zinc-blende indium phosphide, Be$_{In}$–V$_{P}$ complex, defect charge +2, point group C3v
functional: r2SCAN meta-GGA
remark: the defect has a further local mode, which wasn't calculated; further local modes may be missing
mean Be–P distance over 3 neighbors of the defect Be atom in a 64-site cell with one k-point: 2.168 Å
net spin magnetic moment: 0 μ_B